Within DFT (PBEsol), Sr2MnSO6 (Fm-3m) (remark: not the ground state) is found to have a G$_{VRH}$ of 82.08 GPa, a Young's modulus E in the Hill approximation of 209.5 GPa, a largest atomic spin magnetic moment of 4.133 μB, a VRH Poisson's ratio of 0.276, a speed of sound (longitudinal, polycrystalline) of 6.986 km/s and an isotropic aggregate V$_{S}$ of 3.885 km/s. Within DFT (PBEsol), NiAg3 (Pmmm) is found to have a wavenumber of the lowest-lying optical phonon at the Brillouin zone centre (negative if imaginary) of 95.05 cm-1. IrSbP (P2$_{1}$/c) (-1.5% (001) biaxial strain) was studied in r2SCAN meta-GGA (remark: without LO-TO splitting), where its highest optical phonon frequency at Γ equals 477 cm-1. Cs$_{2}$YbCl$_{4}$ (I4/mmm) (-0.75% (001) biaxial strain) was studied in HSE06 hybrid DFT, where its mean atomic volume equals 36.7 A^3/atom. Within DFT-LDA, RbCl$_{2}$F (P4/mmm) (uniaxially strained by -0.5% along [100]) (remark: without LO-TO splitting) is found to have a highest optical phonon frequency at Γ of 452 cm-1. Pb4GeSn3 (Amm2) (-2.4% biaxial strain in the (010) plane) was studied in DFT (PBEsol) (remark: without LO-TO splitting), where its highest optical phonon frequency at Γ equals 191 cm-1. Be$_{4}$MgSe$_{4}$Te (Imm2) was studied in HSE06 hybrid DFT, where its E$_{form}$ equals -0.87 eV atom⁻¹. MgAu2O4 (I41/a) was studied in r2SCAN+D3(BJ), where its directional harmonic mean hole mass ⟨1/m$_{h}$*⟩⁻¹ equals 0.880 m_0. HfZr$_{2}$Ni (P4/mmm) (in the HfZr$_{2}$Pd lattice) was studied in HSE06 hybrid DFT (remark: without LO-TO splitting), where its highest optical phonon frequency at Γ equals 167 cm-1. Within MACE-MPA-0 (machine-learned potential), Ca$_{2}$Pd$_{3}$Sb (R$\bar{3}$m) (remark: without LO-TO splitting) is found to have a highest optical phonon frequency at Γ of 202 cm-1. Within DFT (PBEsol), K$_{3}$Ta$_{2}$NbO$_{9}$ (Cmmm) is found to have a mean atomic volume of 12.7 A^3/atom. NaK$_{2}$I$_{3}$ (I4/mmm) was studied in DFT (PBEsol), where its E$_{form}$ equals -1.54 eV atom⁻¹. YPd (Cmcm) (-2.4% uniaxial strain along [010]) was studied in HSE06 hybrid DFT, where its calculated energy gap equals 0.00 eV. AuAl (Pnma) was studied in HSE06 hybrid DFT (remark: without LO-TO splitting), where its highest optical phonon frequency at Γ equals 348 cm-1. Within r2SCAN meta-GGA, YSc$_{3}$C$_{2}$Se$_{2}$ (P3m1) is found to have an E$_{form}$ of -1.41 eV atom⁻¹. Rh$_{2}$Pt (Immm) was studied in HISS, where its mean atomic volume equals 13.9 A^3/atom.